Calculated properties

RPBE predicts that Cu3ScAl4O12 in Im-3 (compare: mixture) has a band gap in RPBE of 1.14 eV.
RPBE gives BaBiAlS4 in P21/c (compare: mixture) a band gap in RPBE of 2.30 eV.
RPBE predicts that K2PtP2 in Cmcm (compare: mixture) has a band gap in RPBE of 0.94 eV.